Experiment gives WO2 (P21/c) a formation enthalpy of -562.8 kJ/mol. We ran r2SCAN meta-GGA on tetragonal tungsten dioxide (WO2) (space group I4/m, #87) and found that its ΔE_f is -2.0 eV atom⁻¹.
We ran HSE06 hybrid DFT on pyrochlore lutetium titanate and found that its ΔE_f is -3.4 eV atom⁻¹.